r²SCAN run on orthorhombic Ta3W2NiSi3 (Amm2, orthorhombic) finished: net magnetic moment = 0.00 μB per atom
r²SCAN run on cubic Rh2AgSn (Fm-3m, cubic) finished: net magnetic moment = 0.00 μB per atom